Computed values

rhombohedral Si19Te8(01-12) surface [R3c, rhombohedral]
functional: r²SCAN
surface energy: 0.7 J/m2

rhombohedral Rh4FeSi2(11-20) surface [R-3m, rhombohedral]
functional: r²SCAN
surface energy: 2.0 J/m2

triclinic Mo2P3O12(0 1 1) surface [P1, triclinic]
functional: r2SCAN+U
surface energy: 0.9 J/m2

monoclinic Lu8Y7FeO32(2 0 -1) surface [Cm, monoclinic]
functional: r²SCAN
surface energy: 1.1 J/m2

trigonal Ga4Ru3Mn2(0001) surface [P-3m1, trigonal]
functional: r²SCAN
surface energy: 1.4 J/m2

Zr3TlC2 [P63/mmc], (10-10) surface
functional: r²SCAN
surface energy: 1.9 J/m2

orthorhombic SnZnCu2Se2S2(1 0 0) surface [Fmm2, orthorhombic]
functional: r²SCAN
surface energy: 0.4 J/m2

orthorhombic Pb5Au3Ba2(1 3 0) surface [Ibam, orthorhombic]
functional: r²SCAN
surface energy: 0.5 J/m2

monoclinic Sc3TeSe(1 0 1) surface [P2_1/m, monoclinic]
functional: r²SCAN
surface energy: 0.7 J/m2

AgCu2SbSe4 [I-42m], (110) surface
functional: r²SCAN
surface energy: 0.3 J/m2

monoclinic CaBa15O4F24(2 0 -3) surface [Cm, monoclinic]
functional: r²SCAN
surface energy: 0.4 J/m2

TiCoGe [P-62m], (11-20) surface
functional: r²SCAN
surface energy: 2.4 J/m2